DFT results

When the (112̄0) face of KClF₆ [R3̄] (11.2 Å thick layer) is calculated with PET-MAD-S 1.6+D3(BJ) (machine-learned potential), the surface energy is 0.17 J/m2.
We ran LDA on Mn₂Al₅ [R3̄m] and found that its density of states within about 0.4 eV of the Fermi level is 0.449 states/eV per atom.
When a two-dimensional crystal of rhombohedral tungsten disulphide (4L) is calculated with LDA+SOC (remark: doubtful), the electron affinity is 4.47 eV.
When MoWCo₄Ni₂ [Cmmm] is calculated with r2SCAN, the formation energy is 0.12 eV/atom.
When Sb substituting for Ni in Ni2In3 [P-3m1] (1 in 12) is calculated with optPBE-vdW (remark: doubtful), the substitution energy is 2.21 eV.
We ran MS0 on a Se-on-S substitution in a sheet of zirconium(IV) sulfide (x_Se = 3.12%) (remark: doubtful: the result may have an error that comes from the set-up or the analysis) and found that its electron affinity is 5.11 eV.
When MgZnCdSe2Te [Cmc21] is calculated with PBEsol+D3, the theoretical band gap is 1.01 eV.
We ran HSE12s on the (001) surface of Mg3Pd3Ga2 [Cmcm] (13.1 Å film) and found that its density of states within about 0.2 eV of the Fermi level is 0.293 states/eV per atom.
We ran r2SCAN on a neutral H interstitial defect in xieite (iron(II) chromite) (pure-element reservoirs, 42-atom supercell) (remark: doubtful: it includes the strain energy of another functional's geometry) and found that its formation energy is 1.59 eV.
We ran SOGGA on the (100) surface of MoAl [P4/nmm] (9.6 Å film) and found that its work function is 4.09 eV.
We ran r2SCAN on ordered Ga₀.₂₅Al₀.₇₅Sb [Pm] and found that its lattice constant a is 7.166 Å, its lattice constant b is 4.351 Å and its lattice constant c is 7.522 Å.
We ran HSE06 on the (110) surface of Sc3Ru2Pt [P4/mmm] (9.1 Å film) and found that its work function is 4.00 eV.
We ran r2SCAN on a Pt-on-Pd substitution (site 2 of 2) in Zr₈RhPd₃ [P4/mmm] (1 out of 12) and found that its lattice constant a is 3.322 Å, its lattice constant c is 21.57 Å, its mean distance from the doped site to its 8 nearest neighbours is 2.892 Å and its change in volume per atom is -0.033 %.
When the (110) face of CoPt₅Ni₄ [P4/mmm] (3.8 Å thick layer) is calculated with r2SCAN, the magnetic moment is 0.87 μB/atom.
When TaW₃S₆Se₂ [Pmm2] is calculated with HSE06+D3(BJ), the density of states within about 0.4 eV of the Fermi level is 0.155 states/eV per atom.
When a neutral Ir monovacancy in Ir₂AuZn₄ [Cmmm] (supercell of 28 atoms) is calculated with r2SCAN, the mean outward shift of the defect site's first shell of neighbours is -0.034 Å and the largest shift of a host atom is 0.097 Å.